First-principles data

crystal, symmetry, system, method, remark, perpendicular strain ε⊥ along the (0001) normal [%]
In2GaAl2N5, R3m, "biaxial ε∥ = -2.4%, (0001) plane", DFT-PBEsol, -, 1.206
HgGaSn2O6, R3, +3% biaxial strain in the (0001) plane, DFT-PBEsol, -, -3.064
TaN, P-62m, "biaxial ε∥ = +3%, (0001) plane", DFT-PBEsol, -, -1.340
GaInO3, R3c, "biaxial ε∥ = +1.5%, (0001) plane", DFT-PBE, -, -1.170
HfTa4C5, R-3m, +0.5% biaxial strain in the (0001) plane, DFT-PBEsol, -, -0.357
CrMoN2, P-3m1, "biaxial ε∥ = +1%, (0001) plane", DFT-PBEsol, -, -0.540
Mo3WS5Se3, P3m1, +0.8% biaxial strain in the (0001) plane, PBE+D3(BJ), -, -0.282
Cd2SeTe, R3m, "biaxial ε∥ = -1.2%, (0001) plane", DFT-PBEsol, -, 1.055
MnTiO3-II, -, "biaxial ε∥ = -0.75%, (0001) plane", DFT-PBEsol, -, 0.727
Ti8Al4CN3, P-3m1, "biaxial ε∥ = +2%, (0001) plane", DFT (r2SCAN), -, -1.154
ZnS, P3m1, "biaxial ε∥ = -1%, (0001) plane", DFT-PBEsol, -, 0.663
Ni7Al2Ge2, P-6m2, "biaxial ε∥ = -1.5%, (0001) plane", DFT-PBEsol, -, 0.768
Ti4C3N, R-3m, "biaxial ε∥ = -2%, (0001) plane", DFT-PBE, -, 1.032
AlBN2, P3m1, "biaxial ε∥ = -0.8%, (0001) plane", DFT-PBEsol, -, 0.283
MgZnSSe, P3m1, "biaxial ε∥ = +1.5%, (0001) plane", DFT-PBE, -, -1.020
Bi2RuFeO6, R3, "biaxial ε∥ = +3%, (0001) plane", DFT-PBEsol, -, -4.818
HfZrNbS6, P3m1, "biaxial ε∥ = -1.2%, (0001) plane", PBE+D3(BJ), -, 0.383
InAlO3, R32, +1% biaxial strain in the (0001) plane, DFT-PBEsol, -, -0.816
WMo2N3, P-3m1, "biaxial ε∥ = -0.8%, (0001) plane", DFT-PBEsol, -, 0.522
Zn3GeO4, R3m, "biaxial ε∥ = -0.5%, (0001) plane", rev-vdW-DF2, -, 0.419
SnGe3, P-3m1, "biaxial ε∥ = +4.5%, (0001) plane", DFT-PBEsol, -, -1.519
TiTaN2, P3m1, +1.6% biaxial strain in the (0001) plane, DFT (r2SCAN), -, -1.566
CsVBr3, P6_3/mmc, "biaxial ε∥ = -3%, (0001) plane", DFT-PBEsol, -, 1.028
NiCu3, R-3m, +0.5% biaxial strain in the (0001) plane, DFT-PBE, doubtful, -0.452
CuPt-ordered InGaAs2, R3m, -1.2% biaxial strain in the (0001) plane, DFT-PBEsol, -, 0.661
MoSi2C3, P3m1, "biaxial ε∥ = +1%, (0001) plane", DFT-PBEsol, -, -0.461
IrPtO4, P-3m1, -1.6% biaxial strain in the (0001) plane, PBE+D3(BJ), -, 1.808
TaMoCSi, R3m, "biaxial ε∥ = +0.8%, (0001) plane", DFT (r2SCAN), -, -1.012
In2GaAlO6, P-6m2, "biaxial ε∥ = -1.5%, (0001) plane", DFT-PBE, -, 1.327
Sn3SSe5, R3, "biaxial ε∥ = -1.5%, (0001) plane", PBE+D3(BJ), -, 1.549
tetradymite-type Sb2SeTe2, R-3m, "biaxial ε∥ = +0.8%, (0001) plane", PBE+D3(BJ), -, -0.896
Ru2Rh3Co3, P3m1, "biaxial ε∥ = +3%, (0001) plane", DFT-PBEsol, -, -1.780